Sc2Zr2Ag [I4/mmm] by SevenNet-0 (machine-learned potential) => bulk modulus B 72 GPa
Cs3 In2 La1 S6 [Cm] by PET-OMat-S (machine-learned potential) => bulk modulus B 37 GPa
TiRuO3 [R-3] by DFT (PBEsol) => bulk modulus B 247 GPa
Be1 Na1 P1 [P4/nmm] by PET-OMat-S+D3(BJ) (machine-learned potential) => bulk modulus B 58 GPa